HSE predicts that Ba₂ErInS₅ in Cmc2₁ (remark: 4f levels left out) has a calculated least direct gap of 2.75 eV.
r²SCAN gives cesium tetrahydroaluminate in Pnma an electron density of states mass of 2.4 m_e, an effective density of conduction states at 300 K of 9.1e+19 per cm³, a distance to the next conduction band of 0.00 eV, a hole mass of 5.3 m_e, a hole density of states mass of 12 m_e and an effective density of valence states at 300 K of 1.1e+21 per cm³.